Simulation summary

Cu1 Ge1 Rh2 (space group Fm$\bar{3}$m, cubic) was studied in WC, where its density of states within about 0.2 eV of the Fermi level equals 0.395 states/eV per atom and its mean Fermi velocity equals 5.143 10⁵ m/s.
Within MS1, Mn1 Pb1 (space group P2$_{1}$3, cubic) is found to have a density of states within about 0.2 eV of the Fermi level of 0.607 states/eV per atom, a spin polarisation near the Fermi level of -42.31 % and a largest spin moment on one atom of 4.076 μB.
Within DFT (r2SCAN), Au2 I1 Na3 (space group P4/mmm, tetragonal) is found to have a density of states within about 0.2 eV of the Fermi level of 0.117 states/eV per atom.
Au1 Mg1 Pd1 Y1 (space group F$\bar{4}$3m, cubic) was studied in M06-SX, where its density of states within about 0.2 eV of the Fermi level equals 0.515 states/eV per atom and its mean Fermi velocity equals 8.388 10⁵ m/s.
Within DFT (r2SCAN), Au1 Mg1 Zn2 (space group I4/mmm, tetragonal) (in the unit cell of MgPdZn$_{2}$) is found to have a density of states within about 0.2 eV of the Fermi level of 0.296 states/eV per atom, a mean Fermi velocity of 9.819 10⁵ m/s, a Drude plasma energy (mean over directions) of 8.235 eV, a Drude plasma energy (in the basal plane) of 8.432 eV, a Drude plasma energy (along c) of 7.825 eV and a resistivity times mean free path, ρλ (mean over directions) of 8.868 10⁻¹⁶ Ω m².
Within HSEsol+SOC, Pd1 Pt1 Rh1 Sc1 (space group Pmmm, orthorhombic) is found to have a density of states within about 0.2 eV of the Fermi level of 0.722 states/eV per atom and a mean Fermi velocity of 4.636 10⁵ m/s.
Co2 Mg1 Mn1 (space group P4/mmm, tetragonal) (-0.75% equibiaxial strain in (001)) was studied in hybrid DFT (HSE06) (remark: doubtful: it relaxed to a cell whose proportions differ from the given one's by over 8%), where its density of states within about 0.2 eV of the Fermi level equals 0.403 states/eV per atom, its spin polarisation near the Fermi level equals -28.78 %, its largest spin moment on one atom equals 4.110 μB, its energy relative to the unstrained cell equals 0.470 meV/atom and its mean in-plane stress, positive in tension equals -0.841 GPa.
Al1 O4 W1 (space group Cmmm, orthorhombic) was studied in vdW-DF3-opt2, where its density of states within about 0.2 eV of the Fermi level equals 0.214 states/eV per atom.
PdFeOTe (space group P4/nmm) was studied in PBEsol+SOC, where its density of states within about 0.2 eV of the Fermi level equals 0.795 states/eV per atom, its largest spin moment on one atom equals 2.818 μB and its largest orbital moment on one atom, in size equals 0.077 μB.
BaMgPtGe2 (space group I-4m2) was studied in SOGGA11, where its density of states within about 0.2 eV of the Fermi level equals 0.409 states/eV per atom.
PdRuF6 (space group R-3) (-1% biaxial strain in the (0001) plane) was studied in DFT (PBEsol) (remark: doubtful: two programs disagree under PBEsol), where its density of states within about 0.2 eV of the Fermi level equals 0.743 states/eV per atom.
PtAu3 (space group Pmm2) was studied in hybrid DFT (HSE06), where its density of states within about 0.2 eV of the Fermi level equals 0.302 states/eV per atom and its mean Fermi velocity equals 9.712 10⁵ m/s.